First-principles data

* Ge3Zr2TiO9 [Amm2, No. 38]: DFT-PBEsol wavenumber of the lowest-lying optical phonon at the Brillouin zone centre (negative if imaginary) -217.3 cm⁻¹
* hieratite (K2SiF6), -1.5% [111] uniaxial strain: DFT-PBEsol wavenumber of the lowest-lying optical phonon at the Brillouin zone centre (negative if imaginary) 36.71 cm⁻¹, one-third of the trace of the high-frequency dielectric tensor 1.923, orientationally averaged refractive index in the long-wavelength limit 1.387, optical birefringence (extraordinary minus ordinary) 0.001; vs expt.: unstrained K2SiF6 (Fm-3m): refractive index = 1.339 (single crystal, at 589 nm, 298 K)
* hexagonal CdSe: DFT (r2SCAN) wavenumber of the lowest-lying optical phonon at the Brillouin zone centre (negative if imaginary) 31.89 cm⁻¹
* SiGe [P3m1, No. 156]: DFT-PBE wavenumber of the lowest-lying optical phonon at the Brillouin zone centre (negative if imaginary) 57.02 cm⁻¹
* AlW [Cmmm, No. 65], lattice parameters set to TiW values: DFT-PBEsol wavenumber of the lowest-lying optical phonon at the Brillouin zone centre (negative if imaginary) -80.99 cm⁻¹
* LaPt3B [P6/mmm]: PET-OMat-S (machine-learned potential) wavenumber of the lowest-lying optical phonon at the Brillouin zone centre (negative if imaginary) 57.03 cm⁻¹
* MgSnN2 [P3m1], at 5 GPa: PET-OMAD-S (machine-learned potential) wavenumber of the lowest-lying optical phonon at the Brillouin zone centre (negative if imaginary) 120.4 cm⁻¹
* ZnHgTe2 [R3m, No. 160], (0001) plane strained biaxially by -1%: Stillinger-Weber (force field) wavenumber of the lowest-lying optical phonon at the Brillouin zone centre (negative if imaginary) 45.86 cm⁻¹
* Sr2CuO2Br [R-3m]: DFT-PBEsol wavenumber of the lowest-lying optical phonon at the Brillouin zone centre (negative if imaginary) 56.36 cm⁻¹, one-third of the trace of the high-frequency dielectric tensor 3.903, orientationally averaged refractive index in the long-wavelength limit 1.976, optical birefringence (extraordinary minus ordinary) -0.066
* rutile SnO2 [P42/mnm], -1% biaxial strain in the (001) plane: MACE-MPA-0 (machine-learned potential) wavenumber of the lowest-lying optical phonon at the Brillouin zone centre (negative if imaginary) 102.6 cm⁻¹
* Co2CdZnO4 [Cm, No. 8]: PET-OMat-S (machine-learned potential) (remark: not the ground state) wavenumber of the lowest-lying optical phonon at the Brillouin zone centre (negative if imaginary) 59.33 cm⁻¹
* rhombohedral KNbO3 [R3m, No. 160], uniaxial [11-20] strain of -2.4%, laterally clamped: PET-OMAD-S (machine-learned potential) wavenumber of the lowest-lying optical phonon at the Brillouin zone centre (negative if imaginary) 136.6 cm⁻¹
* ZrSe2 [Fm-3m, No. 225]: DFT-PBE wavenumber of the lowest-lying optical phonon at the Brillouin zone centre (negative if imaginary) 113.1 cm⁻¹
* Li3TaNb2O9 [Cm]: DFT-PBEsol wavenumber of the lowest-lying optical phonon at the Brillouin zone centre (negative if imaginary) 29.37 cm⁻¹
* half-Heusler ZrNiSn [F-43m]: revPBE wavenumber of the lowest-lying optical phonon at the Brillouin zone centre (negative if imaginary) 187.3 cm⁻¹
* Zn2SSe [P-4m2]: DFT-PBEsol wavenumber of the lowest-lying optical phonon at the Brillouin zone centre (negative if imaginary) 77.99 cm⁻¹, one-third of the trace of the high-frequency dielectric tensor 6.735
* CdZnTe2 [R3m, No. 160]: DFT-PBEsol wavenumber of the lowest-lying optical phonon at the Brillouin zone centre (negative if imaginary) 29.46 cm⁻¹
* Mg4CdSnO6 [P-3m1, No. 164]: PET-OMat-S (machine-learned potential) wavenumber of the lowest-lying optical phonon at the Brillouin zone centre (negative if imaginary) -57.44 cm⁻¹
* Ge2CO2, two-dimensional crystal, -3% in-plane biaxial strain: PET-MAD-S 1.6 (machine-learned potential) wavenumber of the lowest-lying optical phonon at the Brillouin zone centre (negative if imaginary) 171.0 cm⁻¹
* InGaPSb [P3m1, No. 156], (0001) plane strained biaxially by +1.2%: DFT (LDA) wavenumber of the lowest-lying optical phonon at the Brillouin zone centre (negative if imaginary) 43.63 cm⁻¹
* Zn3S2Te [I-4m2, No. 119]: Stillinger-Weber (force field) wavenumber of the lowest-lying optical phonon at the Brillouin zone centre (negative if imaginary) 90.06 cm⁻¹
* Ti2NbN2 [R3m, No. 160]: PET-OMAD-S (machine-learned potential) wavenumber of the lowest-lying optical phonon at the Brillouin zone centre (negative if imaginary) 118.6 cm⁻¹
* RbZnScN2 [P-4m2, No. 115]: MACE-MPA-0 (machine-learned potential) wavenumber of the lowest-lying optical phonon at the Brillouin zone centre (negative if imaginary) 46.75 cm⁻¹
* Nb2AsP [P-6m2, No. 187]: DFT-PBEsol wavenumber of the lowest-lying optical phonon at the Brillouin zone centre (negative if imaginary) 210.0 cm⁻¹